First-principles data

| crystal | space group | system | theory | remark | result |
|---|---|---|---|---|---|
| TaMoC₂ | #123 | - | DFT-PBEsol | - | density of electronic states g(E) within roughly 0.2 eV on either side of the Fermi level 0.444 states/eV per atom; average v_F 7.099 10⁵ m/s; arithmetic mean of the Voigt and Reuss shear moduli 200.3 GPa; VRH-averaged elastic modulus E 504.7 GPa; elastic modulus C11 606.5 GPa; elastic modulus C12 287.4 GPa |
| Sc₆FeSb₂ | #189 | under biaxial strain of -1% in the (0001) plane | DFT-PBEsol | - | density of electronic states g(E) within roughly 0.2 eV on either side of the Fermi level 0.947 states/eV per atom; E_strain 2.005 meV atom⁻¹; average in-plane stress (tensile positive) -1.537 GPa |
| BaSrPb2O6 | P4/mmm | - | DFT-PBE | doubtful | density of electronic states g(E) within roughly 0.2 eV on either side of the Fermi level 0.106 states/eV per atom |
| Sr2TiNbO6 | P4/mmm | -1.5% biaxial strain in the (001) plane | DFT-PBEsol | - | density of electronic states g(E) within roughly 0.2 eV on either side of the Fermi level 0.202 states/eV per atom; E_strain 7.401 meV atom⁻¹; average in-plane stress (tensile positive) -6.693 GPa |